Calculated properties

| Crystal | Space group | Functional | Volume [Å3/atom] |
|---|---|---|---|
| La3RuAl2O9 | P4/mmm | DFT-PBE | 11.6 |